Calculated properties

With DFT-r2SCAN, we obtain for an O atom (bonded to 3 In at 2.11 to 2.24 Å) in amorphous indium-zinc oxide (2:1 In:Zn) (melt-quench model no. 4, without defects) (remark: such values missed their lab check; a learned potential made the glass) a ¹⁷O quadrupole coupling constant (C_Q) of -3.83 MHz and a η (EFG) of 0.33.